Simulation summary

Crystal & System & Method & Remark & Result \\
\hline
non-crystalline HfO2 with 6.7 surface OH groups per square nanometer & tricarbonyl(trimethylenemethane)ruthenium adsorbed on a full inhibitor layer of butylphosphonic acid (bound by BuPO3H2 + OH* → PC4H10O3* + H2O; 3.3 per nm²), cell footprint 1.19 nm² & r²SCAN+rVV10 & one patch of a glass that a learned potential made & closest H···O contact, H of the molecule to O of an inhibitor 2.35 Å; h(Ru) of the precursor above the uppermost heavy atom of the unperturbed layer 1.9 Å; net charge of the adsorbed molecule by Bader charge analysis 0.00 e \\
bare Ru(0001) slab & bis(cyclopentadienyl)ruthenium adsorbed on a full inhibitor layer of acetylacetone (enol) (bound by Hacac → C5H7O2* + ½ H2; 2.5 per nm²), cell footprint 1.57 nm² & r²SCAN+rVV10 & - & closest H···O contact, H of the molecule to O of an inhibitor 2.32 Å; h(Ru) of the precursor above the uppermost heavy atom of the unperturbed layer -0.1 Å; net charge of the adsorbed molecule by Bader charge analysis 0.00 e \\
a-Si3N4 surface bearing 4.3 NH2 groups and 4.3 NH groups per nm² & bis(cyclopentadienyl)dimethylhafnium adsorbed on a full inhibitor layer of acetic acid (bound by AcOH + NH2* → C2H3O2* + NH3; 4.3 per nm²), less one molecule per cell,, cell footprint 1.16 nm² & r²SCAN+rVV10 & one patch of a glass that a learned potential made; the slab has a lower form & closest H···O contact, H of the molecule to O of an inhibitor 2.41 Å; h(Hf) of the precursor above the uppermost heavy atom of the unperturbed layer 1.7 Å; net charge of the adsorbed molecule by Bader charge analysis 0.02 e \\
bare W(110) slab & bis(cyclopentadienyl)dihydridomolybdenum adsorbed on a full inhibitor layer of acetic acid (bound by AcOH → C2H3O2* + ½ H2; 7.4 per nm²), cell footprint 1.48 nm² & r²SCAN+rVV10 & - & closest H···O contact, H of the molecule to O of an inhibitor 2.27 Å; h(Mo) of the precursor above the uppermost heavy atom of the unperturbed layer 4.5 Å; net charge of the adsorbed molecule by Bader charge analysis -0.02 e \\
amorphous Al2O3 with 7.2 OH per nm² & bis(ethylbenzene)molybdenum adsorbed on a full inhibitor layer of butylphosphonic acid (bound by BuPO3H2 + OH* → PC4H10O3* + H2O; 5.4 per nm²), 1.11 nm² cell & r²SCAN+rVV10 & crowded by its periodic images; one patch of a glass that a learned potential made; the reference layer relaxed to a lower form; the slab has a lower form & closest H···O contact, H of the molecule to O of an inhibitor 2.42 Å; h(Mo) of the precursor above the uppermost heavy atom of the unperturbed layer 0.5 Å; net charge of the adsorbed molecule by Bader charge analysis 0.02 e \\
non-crystalline SiO2 with 4.1 surface OH groups per square nanometer & (cyclopentadienyl)tris(dimethylamido)hafnium adsorbed on a full inhibitor layer of acetic acid (bound by AcOH + OH* → C2H3O2* + H2O; 3.4 per nm²), less one molecule per cell,, cell footprint 1.45 nm² & r²SCAN+rVV10 & one patch of a glass that a learned potential made; the slab has a lower form & closest H···O contact, H of the molecule to O of an inhibitor 2.42 Å; h(Hf) of the precursor above the uppermost heavy atom of the unperturbed layer 0.4 Å; net charge of the adsorbed molecule by Bader charge analysis 0.03 e \\
clean TiN (100) facet & (benzene)(1,3-cyclohexadiene)ruthenium adsorbed on a full inhibitor layer of acetic acid (bound by AcOH → C2H3O2* + ½ H2; 5.6 per nm²), cell footprint 1.78 nm² & r²SCAN+rVV10 & - & closest H···O contact, H of the molecule to O of an inhibitor 2.36 Å; h(Ru) of the precursor above the uppermost heavy atom of the unperturbed layer 2.7 Å; net charge of the adsorbed molecule by Bader charge analysis 0.02 e \\
amorphous WO3 with 4.1 OH/nm² (model of the native oxide on W) & tricarbonyl(trimethylenemethane)ruthenium adsorbed on a full inhibitor layer of trimethoxy(propyl)silane (bound by Si(nPr)(OMe)3 + H* → SiC5H13O2* + CH4O; 2.0 per nm²), cell footprint 1.46 nm² & r²SCAN+rVV10 & one patch of a glass that a learned potential made & closest H···O contact, H of the molecule to O of an inhibitor 2.48 Å; h(Ru) of the precursor above the uppermost heavy atom of the unperturbed layer 1.1 Å; net charge of the adsorbed molecule by Bader charge analysis 0.00 e \\
bare Mo(110) slab & Mo(C6H6)2 adsorbed on a full inhibitor layer of acetic acid (bound by AcOH → C2H3O* + O* + ½ H2; 3.9 per nm²), cell footprint 1.54 nm² & r²SCAN+rVV10 & - & closest H···O contact, H of the molecule to O of an inhibitor 2.25 Å; h(Mo) of the precursor above the uppermost heavy atom of the unperturbed layer 2.2 Å; net charge of the adsorbed molecule by Bader charge analysis 0.38 e \\
Co native oxide surface model: wurtzite CoO(0001), 5.7 OH/nm², all bridging & tricarbonyl(trimethylenemethane)ruthenium adsorbed on a full inhibitor layer of acetic acid (bound by AcOH + OH* → C2H3O2* + H2O; 5.7 per nm²), less one molecule per cell,, cell footprint 1.40 nm² & r²SCAN+rVV10 & - & closest H···O contact, H of the molecule to O of an inhibitor 2.30 Å; h(Ru) of the precursor above the uppermost heavy atom of the unperturbed layer 1.7 Å; net charge of the adsorbed molecule by Bader charge analysis -0.01 e \\